Relaxed structures from a DFT study of C on P's site at the P core of the 30° Shockley partial in GaP (F-43m)

They can include metastable forms and reference structures, such as a clean host or a free molecule. Learned potentials proposed many of the starting structures, and made any amorphous part.

The defect in the dipole's cell (CGa288P287, charge +1), relaxed in r2SCAN:
576
Lattice="20.6184 -18.908 0.9328 19.5518 18.908 -0.8187 0 0 15.4207" pbc="T T T"
P 12.015 9.035 -0.343
Ga 27.629 9.852 -0.272
P 16.516 5.866 -0.173
Ga 25.433 6.69 -0.192
P 18.731 9.023 -0.158
P 25.416 9.044 -0.198
Ga 14.258 9.812 -0.226
Ga 20.958 9.811 -0.151
P 14.284 12.185 -0.207
P 21.064 2.742 -0.057
Ga 16.551 3.495 -0.106
Ga 23.273 3.536 -0.082
P 23.221 5.893 -0.138
Ga 18.743 6.658 -0.141
P 20.966 12.173 -0.122
Ga 16.527 12.965 -0.133
Ga 23.189 12.96 -0.147
P 16.588 15.332 -0.053
P 23.216 15.319 -0.078
Ga 18.836 16.132 -0.026
C 12.451 -0.436 0.15
P 18.96 -0.399 0.074
Ga 14.31 0.274 0.064
Ga 21.173 0.385 0.062
Ga 25.834 -2.758 0.244
Ga 12.491 -2.465 0.256
P 28.169 -6.685 0.393
Ga 10.338 -5.994 0.448
P 30.423 -3.468 0.392
Ga 30.407 -5.868 0.485
P 10.411 -3.679 0.454
P 8.091 -6.714 0.571
Ga 5.874 -2.79 0.684
Ga 32.696 -2.781 0.778
P 5.929 -0.415 0.818
Ga 3.78 0.419 0.923
P 32.962 -0.404 1.097
P 39.631 -0.405 1.056
Ga 37.432 0.407 1.108
P 4.068 2.769 1.149
Ga 6.346 3.53 1.213
P 6.391 5.894 1.319
Ga 33.221 3.649 1.393
Ga 30.979 0.644 1.506
P 33.211 5.982 1.457
Ga 8.651 6.636 1.5
P 9.258 -0.601 1.617
P 11.004 2.631 1.603
P 30.993 2.924 1.59
Ga 28.758 6.735 1.619
P 28.749 9.078 1.636
Ga 10.894 9.837 1.562
Ga 13.202 3.515 1.718
P 13.159 5.881 1.659
P 26.557 5.916 1.731
Ga 15.393 6.664 1.737
P 15.383 9.032 1.714
Ga 24.295 9.818 1.736
Ga 11.463 0.257 1.759
P 17.709 2.739 1.842
Ga 26.589 3.564 1.773
P 19.876 5.884 1.794
Ga 22.095 6.672 1.786
P 22.076 9.03 1.772
Ga 17.617 9.814 1.766
P 17.635 12.179 1.795
P 24.297 12.172 1.762
Ga 19.867 12.967 1.815
P 24.4 2.748 1.851
Ga 19.928 3.525 1.854
P 19.919 15.33 1.892
Ga 22.151 16.129 1.876
P 15.59 -0.402 1.995
P 22.333 -0.403 1.991
P 28.992 -0.387 1.979
Ga 17.804 0.383 1.977
Ga 24.543 0.392 1.967
P 18.015 -16.134 2.105
Ga 20.248 -15.339 2.079
P 20.235 -3.54 2.111
Ga 22.457 -2.761 2.119
Ga 15.755 -2.747 2.139
P 20.301 -12.979 2.157
Ga 15.882 -12.155 2.207
Ga 22.537 -12.197 2.171
P 15.87 -9.806 2.236
P 22.555 -9.833 2.202
Ga 24.793 -9.058 2.249
Ga 18.095 -9.029 2.198
P 18.068 -6.676 2.184
P 24.785 -6.689 2.226
Ga 13.599 -5.86 2.238
Ga 20.292 -5.897 2.174
P 13.539 -3.501 2.165
P 26.992 -3.536 2.213
Ga 27.023 -5.911 2.297
Ga 9.203 -2.881 2.292
Ga 29.235 -2.756 2.269
P 29.282 -9.883 2.396
Ga 11.42 -9.05 2.364
P 11.406 -6.706 2.393
P 31.53 -6.682 2.449
Ga 6.961 -5.952 2.507
Ga 33.781 -5.931 2.644
P 6.983 -3.606 2.558
Ga 7.254 0.38 2.622
P 33.827 -3.554 2.718
Ga 36.093 -2.78 2.809
P 2.736 -0.41 2.852
Ga 0.541 0.405 2.906
P 36.266 -0.405 3.007
Ga 34.094 0.457 3.067
P 7.51 2.7 3.131
P 34.25 2.807 3.306
Ga 32.106 6.737 3.412
Ga 9.807 3.392 3.457
Ga 29.846 3.655 3.546
P 9.784 5.799 3.454
P 29.878 5.984 3.538
P 12.014 9.03 3.515
Ga 12.013 6.644 3.561
Ga 14.255 9.814 3.629
Ga 27.63 9.845 3.575
P 14.345 2.73 3.698
P 27.695 2.785 3.717
P 16.524 5.883 3.682
P 23.222 5.893 3.713
Ga 18.753 6.668 3.714
Ga 25.432 6.692 3.663
P 18.738 9.031 3.696
P 25.415 9.045 3.654
Ga 20.965 9.818 3.703
P 14.275 12.19 3.651
P 20.98 12.181 3.731
Ga 16.519 12.966 3.721
Ga 23.206 12.971 3.705
P 21.065 2.742 3.791
Ga 16.574 3.52 3.75
Ga 23.272 3.536 3.77
P 16.57 15.334 3.802
P 23.26 15.335 3.774
Ga 18.815 16.13 3.828
P 18.979 -0.401 3.9
P 25.657 -0.408 3.927
Ga 14.469 0.371 3.924
Ga 21.187 0.385 3.895
Ga 27.832 0.444 3.879
P 21.338 -16.137 4.001
Ga 16.932 -15.323 4.05
Ga 23.584 -15.345 4.016
Ga 19.105 -2.756 4.027
P 12.232 -0.421 3.973
P 16.966 -12.965 4.123
P 23.645 -12.984 4.103
Ga 19.196 -12.183 4.093
P 19.203 -9.824 4.123
Ga 21.434 -9.045 4.126
P 21.415 -6.684 4.11
Ga 16.949 -5.897 4.113
Ga 23.647 -5.91 4.138
P 16.897 -3.546 4.053
P 23.597 -3.547 4.069
Ga 12.457 -2.759 4.119
Ga 25.827 -2.769 4.108
Ga 25.892 -12.213 4.168
P 25.916 -9.843 4.19
Ga 14.757 -9.023 4.171
P 14.727 -6.67 4.153
P 12.545 -9.834 4.258
Ga 28.162 -9.072 4.298
P 28.166 -6.688 4.253
Ga 10.263 -5.883 4.31
Ga 30.407 -5.881 4.348
P 10.231 -3.502 4.319
P 30.423 -3.481 4.269
P 8.064 -6.715 4.422
Ga 5.944 -2.789 4.53
Ga 32.694 -2.774 4.645
P 6.196 -0.424 4.623
Ga 3.951 0.392 4.742
P 39.559 -0.405 4.91
P 32.937 -0.395 4.97
Ga 37.362 0.412 4.969
P 4.097 2.755 4.994
Ga 6.361 3.519 5.055
P 6.4 5.887 5.162
Ga 33.21 3.646 5.275
P 33.206 5.98 5.329
Ga 8.656 6.631 5.344
Ga 10.896 9.836 5.418
Ga 30.957 0.644 5.456
P 10.95 2.66 5.505
P 30.98 2.927 5.473
P 13.151 5.865 5.52
Ga 28.749 6.737 5.484
P 28.744 9.077 5.486
Ga 13.199 3.492 5.595
Ga 26.573 3.567 5.65
P 19.881 5.887 5.649
P 26.549 5.917 5.586
Ga 15.39 6.66 5.593
Ga 22.1 6.671 5.641
P 15.381 9.029 5.567
P 22.075 9.028 5.627
Ga 17.617 9.813 5.619
Ga 24.294 9.812 5.592
P 17.636 12.178 5.644
P 24.289 12.165 5.623
P 17.724 2.743 5.695
P 24.385 2.746 5.706
Ga 19.941 3.528 5.709
Ga 19.869 12.968 5.664
P 19.923 15.331 5.733
Ga 22.154 16.135 5.714
P 15.669 -0.407 5.832
P 22.3 -0.408 5.844
Ga 17.869 0.387 5.816
Ga 24.499 0.39 5.828
Ga 20.235 -15.337 5.936
P 28.965 -0.395 5.852
P 17.998 -16.133 5.966
P 20.294 -12.978 6.014
Ga 22.53 -12.193 6.029
P 18.064 -6.68 6.044
Ga 20.287 -5.901 6.031
P 13.576 -3.563 6.036
P 20.229 -3.543 5.969
Ga 15.779 -2.762 5.972
Ga 22.449 -2.765 5.976
Ga 11.195 0.348 6.005
Ga 15.877 -12.157 6.067
P 15.865 -9.806 6.094
P 22.55 -9.831 6.058
Ga 24.79 -9.059 6.107
Ga 18.092 -9.034 6.057
P 24.781 -6.691 6.083
Ga 13.618 -5.914 6.096
P 26.983 -3.54 6.076
Ga 29.226 -2.762 6.143
P 29.284 -9.888 6.247
Ga 11.419 -9.066 6.187
P 11.408 -6.724 6.184
Ga 27.019 -5.915 6.158
P 31.529 -6.684 6.31
Ga 6.953 -5.968 6.374
Ga 9.166 -2.887 6.367
Ga 33.777 -5.918 6.504
P 6.955 -3.624 6.451
P 33.815 -3.54 6.59
P 2.758 -0.401 6.638
Ga 36.083 -2.773 6.67
Ga 0.554 0.405 6.705
Ga 7.093 0.398 6.679
P 36.232 -0.4 6.881
Ga 34.039 0.446 7.006
P 7.469 2.728 7.011
P 9.168 -0.598 7.057
P 34.236 2.801 7.182
P 9.771 5.829 7.32
Ga 32.088 6.752 7.281
Ga 9.769 3.442 7.354
Ga 29.844 3.649 7.444
P 29.865 5.985 7.396
Ga 12.013 6.648 7.421
P 12.016 9.032 7.371
Ga 27.62 9.832 7.43
P 16.531 5.891 7.537
Ga 25.429 6.684 7.526
P 25.408 9.035 7.511
Ga 14.258 9.816 7.482
P 14.283 12.189 7.5
P 14.373 2.735 7.559
P 27.685 2.781 7.57
Ga 16.595 3.532 7.604
Ga 23.271 3.532 7.634
P 23.218 5.889 7.571
Ga 18.759 6.671 7.569
P 18.737 9.032 7.551
Ga 20.963 9.815 7.559
P 20.967 12.175 7.586
Ga 16.527 12.967 7.573
Ga 23.189 12.96 7.562
P 16.587 15.333 7.647
P 23.213 15.319 7.63
Ga 27.788 0.433 7.736
P 21.063 2.74 7.652
Ga 18.833 16.133 7.677
P 21.343 -16.139 7.845
P 18.968 -0.4 7.778
P 25.613 -0.407 7.768
Ga 14.626 0.388 7.768
Ga 21.178 0.383 7.765
Ga 16.914 -15.325 7.914
Ga 23.59 -15.348 7.859
P 23.648 -12.987 7.949
P 23.586 -3.551 7.924
P 16.886 -3.542 7.914
Ga 19.1 -2.756 7.886
P 12.468 -0.443 7.851
P 16.96 -12.966 7.983
Ga 19.19 -12.186 7.952
Ga 25.897 -12.223 8.018
P 25.918 -9.851 8.044
P 19.2 -9.828 7.98
Ga 14.75 -9.032 8.036
Ga 21.43 -9.048 7.983
P 14.723 -6.682 8.028
P 21.411 -6.688 7.966
Ga 16.943 -5.897 7.972
Ga 23.641 -5.913 7.995
Ga 12.499 -2.806 7.982
Ga 25.811 -2.764 7.966
P 12.526 -9.809 8.119
P 28.167 -6.693 8.11
P 30.425 -3.474 8.132
Ga 28.164 -9.079 8.153
Ga 10.319 -6.053 8.157
Ga 30.405 -5.87 8.206
P 10.349 -3.742 8.163
P 8.072 -6.738 8.276
Ga 5.869 -2.792 8.392
Ga 32.694 -2.711 8.522
P 5.91 -0.417 8.527
Ga 3.763 0.42 8.627
P 39.624 -0.403 8.747
Ga 37.422 0.406 8.798
P 32.845 -0.35 8.892
P 4.066 2.768 8.86
Ga 6.344 3.529 8.932
P 6.39 5.893 9.031
Ga 33.162 3.629 9.145
P 33.201 5.971 9.182
Ga 8.651 6.632 9.222
P 9.221 -0.605 9.324
P 10.993 2.681 9.347
P 30.951 2.898 9.331
Ga 28.744 6.754 9.337
P 28.741 9.09 9.344
Ga 10.895 9.838 9.275
P 13.162 5.88 9.373
P 26.551 5.912 9.446
Ga 15.397 6.668 9.45
P 15.384 9.034 9.422
Ga 24.296 9.817 9.449
Ga 13.22 3.514 9.455
Ga 26.59 3.556 9.518
P 19.881 5.887 9.507
Ga 22.1 6.673 9.5
P 22.077 9.031 9.484
Ga 17.619 9.816 9.476
P 17.636 12.181 9.502
P 24.294 12.172 9.473
Ga 19.868 12.968 9.524
P 28.878 -0.396 9.644
P 17.721 2.744 9.558
P 24.393 2.747 9.568
Ga 19.939 3.528 9.57
P 19.918 15.331 9.597
Ga 22.149 16.129 9.585
P 15.655 -0.4 9.748
P 22.301 -0.407 9.71
Ga 11.316 0.36 9.737
Ga 17.861 0.388 9.711
Ga 24.501 0.389 9.69
P 18.01 -16.136 9.813
Ga 20.242 -15.341 9.787
P 20.228 -3.543 9.826
Ga 15.779 -2.756 9.844
Ga 22.447 -2.764 9.833
P 20.298 -12.981 9.867
Ga 15.867 -12.159 9.928
Ga 22.534 -12.2 9.882
P 22.55 -9.838 9.912
Ga 18.09 -9.035 9.912
P 18.063 -6.68 9.9
P 24.775 -6.698 9.936
Ga 20.286 -5.901 9.887
P 13.575 -3.556 9.928
P 26.967 -3.549 9.926
Ga 30.929 0.637 9.943
P 15.864 -9.807 9.956
Ga 24.788 -9.063 9.959
Ga 13.615 -5.908 9.971
Ga 27.011 -5.916 10.009
Ga 9.198 -2.89 10.02
Ga 29.192 -2.727 9.974
P 29.283 -9.887 10.11
Ga 11.418 -9.056 10.08
P 11.405 -6.714 10.107
P 31.534 -6.683 10.162
Ga 6.959 -5.958 10.219
P 6.977 -3.609 10.268
Ga 7.218 0.382 10.339
Ga 33.784 -5.923 10.351
P 33.84 -3.553 10.425
Ga 36.107 -2.779 10.518
P 2.734 -0.409 10.559
Ga 0.539 0.404 10.605
P 36.332 -0.415 10.711
Ga 34.147 0.379 10.787
P 7.513 2.698 10.848
P 34.252 2.765 11.016
Ga 32.096 6.747 11.13
Ga 9.813 3.392 11.233
P 9.782 5.799 11.182
P 12.015 9.028 11.226
Ga 29.877 3.714 11.268
P 29.859 6.033 11.254
Ga 12.013 6.642 11.279
Ga 14.257 9.811 11.339
Ga 27.628 9.851 11.29
P 14.348 2.73 11.425
P 27.725 2.765 11.426
P 16.525 5.884 11.394
P 23.223 5.892 11.429
Ga 18.753 6.668 11.426
Ga 25.434 6.693 11.378
P 18.738 9.032 11.407
P 25.414 9.047 11.368
Ga 20.965 9.819 11.415
P 14.281 12.184 11.356
P 20.979 12.182 11.442
Ga 16.523 12.962 11.433
Ga 23.205 12.972 11.418
P 21.067 2.743 11.511
Ga 16.576 3.52 11.465
Ga 23.274 3.534 11.489
P 16.58 15.328 11.511
P 23.258 15.336 11.484
Ga 18.822 16.128 11.539
P 25.607 -0.408 11.642
Ga 21.187 0.386 11.632
Ga 27.794 0.385 11.584
P 21.337 -16.138 11.707
Ga 23.582 -15.345 11.726
Ga 19.107 -2.755 11.746
P 18.979 -0.399 11.652
Ga 14.478 0.371 11.655
Ga 16.912 -15.332 11.758
P 16.965 -12.972 11.833
P 23.645 -12.984 11.812
Ga 19.192 -12.187 11.803
P 19.201 -9.827 11.835
Ga 21.43 -9.048 11.836
P 21.411 -6.688 11.822
Ga 16.949 -5.894 11.829
Ga 23.641 -5.914 11.849
P 23.584 -3.553 11.782
P 16.898 -3.542 11.772
Ga 25.809 -2.763 11.819
P 12.244 -0.416 11.801
Ga 25.892 -12.211 11.881
P 25.918 -9.841 11.9
Ga 14.757 -9.017 11.897
P 14.728 -6.664 11.899
Ga 12.458 -2.758 11.85
P 12.547 -9.825 11.976
Ga 28.163 -9.064 12.008
P 28.172 -6.68 11.959
Ga 10.262 -5.879 12.023
Ga 30.41 -5.851 12.05
P 10.229 -3.497 12.038
P 30.44 -3.453 11.96
P 8.063 -6.71 12.136
Ga 5.942 -2.791 12.245
P 6.191 -0.425 12.345
Ga 32.732 -2.746 12.354
Ga 31.012 0.632 12.442
Ga 3.946 0.393 12.456
P 39.593 -0.41 12.622
P 33.065 -0.413 12.729
Ga 37.406 0.407 12.672
P 4.095 2.756 12.705
Ga 6.36 3.518 12.771
P 6.4 5.889 12.873
Ga 33.195 3.635 12.962
P 33.214 5.975 13.031
P 31 2.88 13.134
Ga 8.653 6.642 13.062
Ga 10.895 9.843 13.125
P 13.149 5.86 13.231
Ga 28.747 6.76 13.198
P 28.744 9.097 13.206
P 10.975 2.575 13.251
Ga 13.179 3.484 13.326
Ga 26.596 3.558 13.334
P 26.555 5.916 13.299
Ga 15.385 6.654 13.307
P 15.38 9.024 13.278
P 22.075 9.028 13.34
Ga 17.615 9.81 13.331
Ga 24.294 9.815 13.305
P 24.29 12.167 13.335
P 17.716 2.741 13.411
P 24.399 2.749 13.423
Ga 19.933 3.526 13.424
P 19.878 5.884 13.362
Ga 22.097 6.671 13.354
P 17.636 12.176 13.358
Ga 19.869 12.967 13.377
P 19.924 15.331 13.448
Ga 22.155 16.135 13.429
P 29.082 -0.34 13.483
Ga 20.238 -15.336 13.644
P 15.61 -0.397 13.595
P 22.311 -0.405 13.579
Ga 17.82 0.385 13.556
Ga 24.512 0.392 13.557
P 18.008 -16.135 13.667
P 20.298 -12.977 13.723
Ga 22.533 -12.191 13.738
Ga 20.289 -5.898 13.744
P 20.23 -3.541 13.687
Ga 22.45 -2.763 13.692
Ga 15.762 -2.745 13.678
Ga 15.878 -12.157 13.775
P 15.871 -9.806 13.81
P 22.554 -9.829 13.767
Ga 24.792 -9.054 13.816
Ga 18.094 -9.03 13.768
P 18.066 -6.676 13.759
P 24.787 -6.686 13.791
Ga 13.604 -5.86 13.83
P 13.551 -3.502 13.793
P 26.996 -3.527 13.772
Ga 29.227 -2.69 13.805
Ga 11.419 -9.048 13.9
P 11.408 -6.706 13.9
Ga 27.025 -5.9 13.859
P 29.283 -9.88 13.958
P 31.532 -6.677 14.011
Ga 11.37 0.245 13.991
Ga 6.954 -5.965 14.091
Ga 9.167 -2.878 14.1
Ga 33.785 -5.933 14.211
P 6.957 -3.624 14.163
P 33.841 -3.564 14.286
Ga 36.103 -2.777 14.381
P 2.765 -0.402 14.359
Ga 0.561 0.405 14.428
Ga 7.121 0.404 14.391
P 36.315 -0.411 14.598
Ga 34.145 0.439 14.639
P 7.481 2.735 14.719
P 9.189 -0.596 14.787
P 34.261 2.795 14.864
P 9.773 5.828 15.026
Ga 32.098 6.76 14.97
Ga 9.796 3.437 15.057
Ga 29.879 3.641 15.058
P 29.88 5.98 15.096
Ga 12.011 6.652 15.127
P 14.335 2.677 15.268
P 27.717 2.787 15.272
Ga 27.889 0.439 15.368
P 25.693 -0.397 15.482
P 21.344 -16.138 15.556
Ga 16.931 -15.324 15.615
Ga 23.59 -15.348 15.571
P 16.875 -3.53 15.626
P 23.604 -3.542 15.635
Ga 19.09 -2.755 15.599
P 16.971 -12.966 15.688
P 23.649 -12.986 15.659
Ga 19.198 -12.182 15.659
Ga 25.897 -12.221 15.729
P 19.207 -9.824 15.69
Ga 14.751 -9.019 15.743
Ga 21.437 -9.043 15.693
P 14.721 -6.667 15.739
P 21.42 -6.683 15.676
Ga 16.941 -5.883 15.682
Ga 23.651 -5.906 15.703
P 12.529 -9.801 15.826
P 25.919 -9.847 15.753
Ga 28.163 -9.071 15.861
